{"formula": "CuCd₂F₆", "sg": "P4₂/mnm", "xc": "r²SCAN+U", "principal component of the electric field gradient at the copper site [×10²¹ V/m²]": 30.2, "Cu quadrupolar asymmetry parameter ηQ": 0.22, "magnitude of e²qQ/h at the Cu site [MHz]": 161, "highest Cu NQR frequency [MHz]": 80.9, "principal component of the electric field gradient at the cadmium site [×10²¹ V/m²]": 6.88, "Cd quadrupolar asymmetry parameter ηQ": 0.96}
{"formula": "C₁₄H₂₀CoSi₂", "sg": "P2₁", "xc": "r²SCAN+rVV10", "K/μ": 1.77, "vl [km/s]": 3.57, "transverse acoustic velocity [km/s]": 2.02, "Debye velocity [km/s]": 2.25, "Debye temperature TD [K]": 318, "minimum lattice thermal conductivity [W m⁻¹ K⁻¹]": 0.95}
{"formula": "Ba₂Ag₅CmS₆", "sg": "C2/m", "xc": "r2SCAN meta-GGA", "nearest-neighbour Ag–S distance [Å]": 2.40, "Cm–S nearest-neighbor distance [Å]": 2.82, "nearest-neighbour Ba–S distance [Å]": 3.17}
{"formula": "Tl3MnIn3Br8", "sg": "R-3m", "xc": "r²SCAN+U+rVV10", "nearest-neighbour Mn–Br distance [Å]": 2.73, "nearest-neighbour In–Br distance [Å]": 3.24, "nearest-neighbour Tl–Br distance [Å]": 3.27}
{"formula": "ZrFe₂SiP", "sg": "I4mm", "xc": "r2SCAN meta-GGA", "ε2^inter(0.5 eV)": 55, "ε2^inter(0.75 eV)": 40, "ε2^inter(1 eV)": 31, "ε2^inter(1.25 eV)": 24, "ε2^inter(1.5 eV)": 21, "ε2^inter(2 eV)": 13}
{"formula": "Ca₄MgIn₃", "sg": "R3̄m", "xc": "r2SCAN meta-GGA", "shear modulus μ [GPa]": 22.3, "modulus of elasticity in tension [GPa]": 55.3, "Poisson's coefficient ν": 0.24, "density [g/cc]": 3.83, "bulk modulus under hydrostatic loading [GPa]": 35.2, "universal anisotropy": 2.7}
{"formula": "Na₂Ti₃O₇", "sg": "P2₁/m", "xc": "r2SCAN meta-GGA", "density of states effective mass for electrons [mₑ]": 7.9, "NC (300 K) [per cm³]": 5.5e+20, "energy offset of the second conduction band from the first [eV]": 0.01, "mh* [mₑ]": 7.0, "hole density-of-states effective mass [mₑ]": 13, "valence-band effective DOS at 300 K [per cm³]": 1.1e+21}
{"formula": "Cs₂ClF", "sg": "R3̄m", "xc": "r²SCAN with spin–orbit coupling", "valence-band spin-orbit splitting ΔSO [eV]": 0.14, "spin splitting of the valence band [meV]": 0.00, "α (VB spin splitting) [eV Å]": 0.00, "conduction-band spin splitting [meV]": 0.00, "spin-splitting parameter α of the conduction band [eV Å]": 0.00}
{"formula": "Ta₂NbMo₃", "sg": "P4/mmm", "xc": "r2SCAN meta-GGA", "dip position in the reflection spectrum [nm]": 500, "reflectivity at the dip [%]": 50}
{"formula": "Ba3Pd2Cu", "sg": "Pnma", "xc": "r2SCAN meta-GGA", "density of electronic states at εF [per eV per atom]": 0.65}
{"formula": "LaPt2In2", "sg": "I4/mmm", "xc": "r2SCAN meta-GGA", "ε2^inter(3 eV)": 14, "ε2^inter(5 eV)": 7.2}
{"formula": "Y₂Pd₃Si₂", "sg": "C2/m", "xc": "r2SCAN meta-GGA", "orbital-resolved DOS at EF for Y 4d (eV⁻¹ per Y atom)": 0.69, "orbital-resolved DOS at EF for Pd 4d (eV⁻¹ per Pd atom)": 0.20, "orbital-resolved DOS at EF for Si 3p (eV⁻¹ per Si atom)": 0.46}
{"formula": "BaAgAuSb₂", "sg": "P4/nmm", "xc": "r²SCAN+rVV10", "average partial charge on barium by Bader partitioning [e]": 1.34, "average partial charge on silver by Bader partitioning [e]": -0.17, "average partial charge on gold by Bader partitioning [e]": -0.80, "average partial charge on antimony by Bader partitioning [e]": -0.18}
{"formula": "Ba5Ca2Ta3O15", "sg": "I4/m", "xc": "HSE06 hybrid DFT", "computed band gap Eg [eV]": 0.00}
{"formula": "Hf3Ni2AuZn3", "sg": "P-62m", "xc": "r2SCAN meta-GGA", "average partial charge on hafnium by Bader partitioning [e]": 1.63, "average partial charge on nickel by Bader partitioning [e]": -1.40, "average partial charge on gold by Bader partitioning [e]": -1.32, "average partial charge on zinc by Bader partitioning [e]": -0.25}
{"formula": "Cu₅Au", "sg": "Amm2", "xc": "r2SCAN meta-GGA", "number of 3d electrons per copper atom in filled states": 9.8, "barycentre of the filled part of the Cu 3d band referenced to the Fermi energy [eV]": -2.82, "number of 5d electrons per gold atom in filled states": 9.7, "barycentre of the filled part of the Au 5d band referenced to the Fermi energy [eV]": -5.26}